[r²SCAN] Ca2Rh2Ga3 (C2/m, No. 12): bandwidth of hyperbolic dispersion = 0.00 eV, average interband ε₂ between 800 and 2500 nm = 35
[r2SCAN+rVV10] AuTeSe (P2/c, No. 13): bandwidth of hyperbolic dispersion = 0.00 eV, average interband ε₂ between 800 and 2500 nm = 42
[r²SCAN] BaPt2ZnAl (I-4m2): bandwidth of hyperbolic dispersion = 0.00 eV, average interband ε₂ between 800 and 2500 nm = 31
[r²SCAN] ordered Hf0.5Zr1.5CSb (P3m1, No. 156): bandwidth of hyperbolic dispersion = 0.00 eV, average interband ε₂ between 800 and 2500 nm = 29
[r²SCAN] BaCaAu2In (I-4m2, No. 119): bandwidth of hyperbolic dispersion = 0.00 eV, average interband ε₂ between 800 and 2500 nm = 35
[r²SCAN] La2Rh3Ge (R-3m, No. 166): bandwidth of hyperbolic dispersion = 0.00 eV, average interband ε₂ between 800 and 2500 nm = 34
[r2SCAN+rVV10] Ag4GaTe5 (I4/m, No. 87): bandwidth of hyperbolic dispersion = 0.00 eV, average interband ε₂ between 800 and 2500 nm = 30
[r²SCAN] Zr2CoAg (P4/mmm, No. 123): bandwidth of hyperbolic dispersion = 0.00 eV, average interband ε₂ between 800 and 2500 nm = 45